Calculated properties

Compound, Case, Method, Shortest non-bonded adsorbate H to surface H distance [Å]
"SiH2(NHtBu)2 adsorbed on Si(110), with one H on each top Si atom", "coverage 0.60 per nm², intact", r2SCAN+rVV10, 2.19